Calculated properties

- Sc4AsBi3 [Cmmm], neutral V_{Bi} center (site 1 of 2), 32-atom cell: DFT-r2SCAN mean outward shift of the defect site's first shell of neighbours 0.220 Å, largest shift of a host atom 0.233 Å
- TaNb4W5 [P4/mmm], neutral Nb-on-W antisite (site 2 of 3), 40-atom cell: DFT-r2SCAN mean outward shift of the defect site's first shell of neighbours 0.020 Å, largest shift of a host atom 0.020 Å
- Cu3Al [P63/mmc], neutral Cu vacancy, 24-atom cell: DFT-r2SCAN mean outward shift of the defect site's first shell of neighbours -0.020 Å, largest shift of a host atom 0.077 Å
- Y5Rh2Pd [Fmmm], neutral Rh_{Y} center (9-fold site), 32-atom cell: DFT-r2SCAN mean outward shift of the defect site's first shell of neighbours -0.169 Å, largest shift of a host atom 0.856 Å
- MgLa14Bi [P4/mmm], neutral La vacancy (site 2 of 5), 32-atom cell: DFT-r2SCAN mean outward shift of the defect site's first shell of neighbours -0.042 Å, largest shift of a host atom 0.425 Å
- Hf6TiC5N2 [Cm], neutral V_{N} center (next to 6 Hf), 42-atom cell: DFT-r2SCAN mean outward shift of the defect site's first shell of neighbours 0.073 Å, largest shift of a host atom 0.086 Å
- PdAg2F6 [P-31m], neutral Pd_{Ag} center, 27-atom cell: DFT-r2SCAN mean outward shift of the defect site's first shell of neighbours -0.130 Å, largest shift of a host atom 0.201 Å
- InGa3N2As2 [P3m1], neutral As vacancy (next to 3 Ga and 1 In), 32-atom cell: DFT-r2SCAN mean outward shift of the defect site's first shell of neighbours -0.411 Å, largest shift of a host atom 1.288 Å
- SnGe4S2Se3 [R3m], neutral V_{Ge} center (site 2 of 4), 40-atom cell: DFT-PBEsol mean outward shift of the defect site's first shell of neighbours 0.009 Å, largest shift of a host atom 0.318 Å
- La3CoGa3Ge2 [P31m], neutral Ga_{La} center, 27-atom cell: DFT-r2SCAN mean outward shift of the defect site's first shell of neighbours -0.022 Å, largest shift of a host atom 0.198 Å
- Nb5W3 [P4/mmm], neutral V_{Nb} center (site 1 of 3), 32-atom cell: DFT-r2SCAN mean outward shift of the defect site's first shell of neighbours -0.029 Å, largest shift of a host atom 0.040 Å
- Ag5Cu6Al [Cm], neutral Cu vacancy (site 5 of 6), 36-atom cell: DFT-r2SCAN mean outward shift of the defect site's first shell of neighbours -0.004 Å, largest shift of a host atom 0.149 Å
- CePdGa6 [P4/mmm], neutral Ce_{Ga} center (next to 5 Ga), 32-atom cell: DFT-PBEsol mean outward shift of the defect site's first shell of neighbours 0.312 Å, largest shift of a host atom 0.793 Å
- AuCoO2 [R-3m], neutral V_{O} center, 28-atom cell: DFT-r2SCAN mean outward shift of the defect site's first shell of neighbours -0.263 Å, largest shift of a host atom 0.980 Å
- ZrFe6Ge6 [P6/mmm], neutral Fe_{Ge} center (site 2 of 3), 39-atom cell: DFT-PBEsol (remark: not the ground state) mean outward shift of the defect site's first shell of neighbours 0.037 Å, largest shift of a host atom 0.109 Å
- BaMgS2O8 [R-3], neutral V_{Ba} center, 48-atom cell: DFT-r2SCAN mean outward shift of the defect site's first shell of neighbours 0.061 Å, largest shift of a host atom 0.072 Å